Simulation summary

## S2Se2TaW in P3m1, point defect P_Se (next to 3 Ta), 1 in 8
PBE+D3(BJ) results
mean density of states in a window of roughly ±0.4 eV centred on EF: 0.373 states/eV per atom

## B2 AuZn
DFT (r2SCAN) results
mean density of states in a window of roughly ±0.4 eV centred on EF: 0.220 states/eV per atom

## N3Nb2Ta in P-6m2, point defect C_N (next to 3 Nb and 3 Ta), 16.7% C
DFT-LDA results
mean density of states in a window of roughly ±0.4 eV centred on EF: 0.262 states/eV per atom

## ZrTi3NbN5 in I4mm, S substituting for N (next to 1 Nb and 5 Ti), 10% S
revTPSS results
mean density of states in a window of roughly ±0.4 eV centred on EF: 0.424 states/eV per atom

## pyrite-type NiS2 in Pa-3, point defect Co_Ni, 1 in 8
DFT (PBE) results
mean density of states in a window of roughly ±0.4 eV centred on EF: 0.728 states/eV per atom

## Ga4N3P in P3m1
DFT (PBE) results
mean density of states in a window of roughly ±0.4 eV centred on EF: 0.057 states/eV per atom

## ThGa2 in P6/mmm
DFT (r2SCAN) results
remark: doubtful
mean density of states in a window of roughly ±0.4 eV centred on EF: 0.269 states/eV per atom

## BBaCuLaO5 in P4bm
DFT (PBEsol) results
mean density of states in a window of roughly ±0.4 eV centred on EF: 0.102 states/eV per atom

## FeNi6Pt in Fm-3m, point defect Au_Pt, 1 in 4
WC results
mean density of states in a window of roughly ±0.4 eV centred on EF: 1.126 states/eV per atom
spin polarisation near the Fermi level: -57.63 %
max. atomic spin moment ms: 2.942 μB

## TaPtS2Se2 in P-3m1, neutral Ta vacancy, 24-atom cell
PBE+D3(BJ) results
mean density of states in a window of roughly ±0.4 eV centred on EF: 0.322 states/eV per atom

## CHf3N2 in P6322, point defect Se_N (site 1 of 2), 25% Se
LAK results
mean density of states in a window of roughly ±0.4 eV centred on EF: 0.202 states/eV per atom

## STeW in P3m1, neutral point defect V_Te (site 3 of 4), 36-atom cell
PBE+D3(BJ) results
remark: doubtful
mean density of states in a window of roughly ±0.4 eV centred on EF: 0.108 states/eV per atom

## B2Ru3Y in Cmmm, under -1.6% of biaxial strain in the (10-10) plane
DFT-LDA results
mean density of states in a window of roughly ±0.4 eV centred on EF: 0.626 states/eV per atom

## Mo3S5Se3Ta in Pm
DFT (PBE) results
mean density of states in a window of roughly ±0.4 eV centred on EF: 0.228 states/eV per atom

## 1T-TiS2 in P-3m1, neutral Ti interstitial, under +1.5% of biaxial strain in the (0001) plane, 27-atom cell
GFN1-xTB (tight binding) results
mean density of states in a window of roughly ±0.4 eV centred on EF: 0.911 states/eV per atom

## Nb3O8Ta in C2/m
DFT (PBEsol) results
mean density of states in a window of roughly ±0.4 eV centred on EF: 0.472 states/eV per atom